First-principles data

Q: What does PBEsol give for Hf3WCo2Ge3 (Amm2)?
A: The average volume per atom is 15.4 Å³ per atom.